Formula; Symmetry; Case; Method; Longitudinal modulus, as AMSET was given it [GPa]
As4Ga4HgSe; Imm2, orthorhombic; temperature: 600, bands: hse06, carriers: electrons, doping: 19; strained cells' stresses (r2SCAN+rVV10); 119